tetragonal Ba₂Ge₃Mg₄Si [P4̄m2]
functional: DFT-r2SCAN
absorption cross section per particle volume (C_abs/V) for a small sphere immersed in water, 400 to 700 nm: 10 μm²/μm³
absorption cross section per particle volume (C_abs/V) for a small sphere immersed in water, 700 to 1350 nm: 10 μm²/μm³

tetragonal CuTa₂Zn [P4mm]
functional: DFT-r2SCAN
ω_p: 5.85 eV
√⟨v_F²⟩: 5.71 ×10⁵ m/s
ρ_0 × λ: 8.95 ×10⁻¹⁶ Ω m²
lowest Drude plasma frequency: 4.88 eV
largest principal plasma frequency: 6.28 eV
electrical resistivity times electron mean free path (ρ·λ) for transport along the best axis: 7.42 ×10⁻¹⁶ Ω m²